First-principles data

formula; symmetry; functional; remark; formation energy from the elements [eV atom⁻¹]
Ta4Nb3; R-3m, No. 166; hybrid DFT (HSE06); doubtful: it includes the strain energy of another functional's geometry; 0.00
CaHOF; Pmn21; DFT (LDA); -; -2.92